Simulation summary

Task: estimate the r2SCAN+rVV10 result for a surface Ge atom (bonded to 3 Ge, and to N of the adsorbate; 0.5 Å below the adsorbate-free surface's top heavy atom) beside the adsorbed product of the step ZrCp(NMe2)3 → Zr(C5H5)(NMe2)2* + NMe2* on clean Ge(100)-p(2×2) with buckled dimers (coverage 0.78 per nm²) (remark: the product may have lower forms).
Answer: shortest Ge-Ge bond distance 2.49 angstrom, largest bonded Ge–Ge distance 2.56 angstrom and Ge–N(ads) bond length 2.01 angstrom